1. amorphous Al2O3 with 7.2 OH per nm², surface Al atom (bonded to 5 O, and to O of the adsorbate; 1.9 Å below the adsorbate-free surface's top heavy atom) beside intact adsorbed Hf(OEt)4, coverage 0.45 per nm²: HSE06 ΔSCF on r2SCAN+rVV10 geometries (remark: its lab check passed, but had no case like this; one small patch, and a learned potential made the glass; the surface is metastable, as it has a lower form; a bond of the surface opens) core-level Al 2p3/2 binding-energy shift (relative to the substrate's own line) 0.18 eV